Calculated properties

[r2SCAN on HSE06 geometries] baddeleyite (ZrO2), nearest-neighbor Cl_{O}–Nb_{Zr} pair, charge +1, spin 1/2, on the O site with 3 Zr at a mean 2.09 Å, about C1 symmetry, nucleus: O with 1 Nb at 2.12 Å and 3 Zr at 2.18 to 2.43 Å, 2.12 Å from the atom with the most spin: ¹⁷O quadrupole coupling constant = 1.84 MHz, net spin within the atom's Voronoi cell = 0.018 electrons